O4 Sc1 Y1 [Cm] by HSE06 hybrid DFT => shortest Y–X distance (X in the first shell) 2.203 angstrom, distance from Y to its farthest first-shell neighbor 2.373 angstrom
Hf3Mn2Pd [P4/mmm] by r2SCAN meta-GGA => calculated energy gap 0.00 eV
Ba1 Ga2 Ni2 [I4/mmm] by revTPSS => DOS within ~0.2 eV of EF 0.650 states/eV per atom
Pt1 S10 Sn2 Ti2 [P-3m1], lattice fixed to that of Zr₂Sn₂PtS₁₀ by HSE06 hybrid DFT => calculated energy gap 1.02 eV